| Formula | Space group | System | Functional | Λ_median of heat-carrying phonons [nm] | Median group velocity of heat-carrying phonons [km s⁻¹] | Median τ_ph (heat carriers) [ps] |
|---|---|---|---|---|---|---|
| W7Mo | Im-3m | at 600 K | r²SCAN | 51 | 2.6 | 23 |
| stannite CuInS4Zn2 | - | at 600 K | r²SCAN | 88 | 2.6 | 34 |